According to r2SCAN, Mn2C in Pnnm, No. 58 has a highest phonon frequency ω_max of 676 1/cm, a ⟨ωph⟩ of 341 1/cm, a first-moment Debye temperature of 653 K, a maximum phonon gap of 94 1/cm, a ZPE of 63.3 meV atom⁻¹ and a specific heat at constant volume at 298 K of 0.480 J/g·K.
According to r2SCAN, Pd2ZrO6 in P-31m, No. 162 has a highest phonon frequency ω_max of 741 1/cm, a ⟨ωph⟩ of 392 1/cm, a first-moment Debye temperature of 752 K, a maximum phonon gap of 84 1/cm, a ZPE of 72.9 meV atom⁻¹ and a specific heat at constant volume at 298 K of 0.411 J/g·K.
At the r2SCAN level, C14 FeBe2 in P63/mmc, No. 194 shows a highest phonon frequency ω_max of 891 1/cm, a ⟨ωph⟩ of 445 1/cm, a first-moment Debye temperature of 854 K, a maximum phonon gap of 60 1/cm, a ZPE of 82.8 meV atom⁻¹ and a specific heat at constant volume at 298 K of 0.694 J/g·K.
At the r2SCAN+U level, In2Cr3O8 in C2/m, No. 12 (remark: has imaginary modes; may be too low, without LO-TO splitting) shows a highest phonon frequency ω_max of 704 1/cm.
According to r2SCAN, AgHf2(PO4)3 in R-3c, No. 167 has a highest phonon frequency ω_max of 1249 1/cm, a highest zone-centre LO frequency of 1249 1/cm, a ⟨ωph⟩ of 467 1/cm, a first-moment Debye temperature of 895 K, a maximum phonon gap of 353 1/cm and a ZPE of 86.8 meV atom⁻¹.
At the r2SCAN level, Cd2OS in I-42d, No. 122 shows a highest phonon frequency ω_max of 447 1/cm, a highest zone-centre LO frequency of 447 1/cm, a ⟨ωph⟩ of 213 1/cm, a first-moment Debye temperature of 408 K, a maximum phonon gap of 87 1/cm and a ZPE of 39.6 meV atom⁻¹.
According to r2SCAN, NaLi3(NH2)4 in I-4 has a highest phonon frequency ω_max of 3489 1/cm, a ⟨ωph⟩ of 974 1/cm, a first-moment Debye temperature of 1868 K, a maximum phonon gap of 1812 1/cm, a ZPE of 181.1 meV atom⁻¹ and a specific heat at constant volume at 298 K of 2.13 J/g·K.
At the r2SCAN+rVV10 level, C2H6N4NaO4P in C2/c, No. 15 shows a highest phonon frequency ω_max of 3562 1/cm, a highest zone-centre LO frequency of 3562 1/cm, a ⟨ωph⟩ of 992 1/cm, a first-moment Debye temperature of 1903 K, a maximum phonon gap of 1694 1/cm and a ZPE of 184.5 meV atom⁻¹.
According to r2SCAN+U, ZnMnF6 in P-31c, No. 163 has a highest phonon frequency ω_max of 714 1/cm, a ⟨ωph⟩ of 318 1/cm, a first-moment Debye temperature of 610 K, a maximum phonon gap of 106 1/cm, a ZPE of 59.1 meV atom⁻¹ and a specific heat at constant volume at 298 K of 0.685 J/g·K.
At the r2SCAN level, 3R-CaSi2 in R-3m, No. 166 shows a highest phonon frequency ω_max of 428 1/cm, a ⟨ωph⟩ of 249 1/cm, a first-moment Debye temperature of 478 K, a maximum phonon gap of 79 1/cm, a ZPE of 46.3 meV atom⁻¹ and a specific heat at constant volume at 298 K of 0.681 J/g·K.
At the r2SCAN level, Sc2TeO6 in P321, No. 150 shows a highest phonon frequency ω_max of 795 1/cm, a highest zone-centre LO frequency of 795 1/cm, a ⟨ωph⟩ of 397 1/cm, a first-moment Debye temperature of 761 K, a maximum phonon gap of 0 1/cm and a ZPE of 73.8 meV atom⁻¹.
At the r2SCAN level, beta-NiAl shows a highest phonon frequency ω_max of 380 1/cm, a ⟨ωph⟩ of 238 1/cm, a first-moment Debye temperature of 457 K, a maximum phonon gap of 56 1/cm, a ZPE of 44.3 meV atom⁻¹ and a specific heat at constant volume at 298 K of 0.516 J/g·K.
At the r2SCAN level, Bi3NF6 in Pbcm, No. 57 shows a highest phonon frequency ω_max of 651 1/cm, a ⟨ωph⟩ of 215 1/cm, a first-moment Debye temperature of 413 K, a maximum phonon gap of 18 1/cm, a ZPE of 40.1 meV atom⁻¹ and a specific heat at constant volume at 298 K of 0.294 J/g·K.
According to r2SCAN, Ir5Sn7 in I4mm, No. 107 has a highest phonon frequency ω_max of 228 1/cm, a ⟨ωph⟩ of 131 1/cm, a first-moment Debye temperature of 251 K, a maximum phonon gap of 0 1/cm, a ZPE of 24.4 meV atom⁻¹ and a specific heat at constant volume at 298 K of 0.161 J/g·K.
According to r2SCAN+rVV10, K3SiTe3 in C2/m, No. 12 has a highest phonon frequency ω_max of 448 1/cm, a ⟨ωph⟩ of 125 1/cm, a first-moment Debye temperature of 240 K, a maximum phonon gap of 94 1/cm, a ZPE of 23.3 meV atom⁻¹ and a specific heat at constant volume at 298 K of 0.316 J/g·K.
At the r2SCAN level, Y4Ga2O9 in P21/c shows a highest phonon frequency ω_max of 812 1/cm, a ⟨ωph⟩ of 338 1/cm, a first-moment Debye temperature of 649 K, a maximum phonon gap of 51 1/cm, a ZPE of 63.0 meV atom⁻¹ and a specific heat at constant volume at 298 K of 0.459 J/g·K.
At the r2SCAN+rVV10 level, AgC3N2H6S in P-1, No. 2 shows a highest phonon frequency ω_max of 3497 1/cm, a highest zone-centre LO frequency of 3497 1/cm, a ⟨ωph⟩ of 1087 1/cm, a first-moment Debye temperature of 2085 K, a maximum phonon gap of 825 1/cm and a ZPE of 202.2 meV atom⁻¹.
According to r2SCAN, ordered Rb1.5Na0.5WO4 in P-3m1, No. 164 has a highest phonon frequency ω_max of 954 1/cm and a highest zone-centre LO frequency of 953 1/cm.
At the r2SCAN level, SrNbF7 in P21/m, No. 11 shows a highest phonon frequency ω_max of 686 1/cm, a highest zone-centre LO frequency of 686 1/cm, a ⟨ωph⟩ of 291 1/cm, a first-moment Debye temperature of 558 K, a maximum phonon gap of 31 1/cm and a ZPE of 54.1 meV atom⁻¹.
At the r2SCAN level, BiIrO4 in P21/c, No. 14 (remark: may be too low, without LO-TO splitting) shows a highest phonon frequency ω_max of 676 1/cm.
According to r2SCAN+U, selenate jarosite KFe3(SeO4)2(OH)6 has a highest phonon frequency ω_max of 3602 1/cm, a highest zone-centre LO frequency of 3600 1/cm, a ⟨ωph⟩ of 678 1/cm, a first-moment Debye temperature of 1301 K, a maximum phonon gap of 2476 1/cm and a ZPE of 126.2 meV atom⁻¹.
At the r2SCAN level, ZnTaNbO6 in P21212 shows a highest phonon frequency ω_max of 891 1/cm, a highest zone-centre LO frequency of 891 1/cm, a ⟨ωph⟩ of 370 1/cm, a first-moment Debye temperature of 710 K, a maximum phonon gap of 0 1/cm and a ZPE of 68.9 meV atom⁻¹.
According to r2SCAN+rVV10, Ba5Sb3 in P63/mcm (remark: may be too low, without LO-TO splitting) has a highest phonon frequency ω_max of 135 1/cm.
At the r2SCAN level, Pb2(CO3)Cl2 in P4/mbm, No. 127 shows a highest phonon frequency ω_max of 1572 1/cm, a highest zone-centre LO frequency of 1572 1/cm, a ⟨ωph⟩ of 350 1/cm, a first-moment Debye temperature of 672 K, a maximum phonon gap of 305 1/cm and a ZPE of 65.1 meV atom⁻¹.